DFT results

Formula	Case	Theory	Remark	Quadrupole coupling C_Q of ¹⁷O [MHz]	Field-gradient asymmetry η
amorphous form of InGaZnO₄	O atom (bonded to 1 In, 2 Ga and 1 Zn at 1.90 to 2.25 Å), sample 3, generated by quenching, no defect introduced	DFT-r2SCAN	such values missed their lab check; a learned potential made the glass	3.35	0.24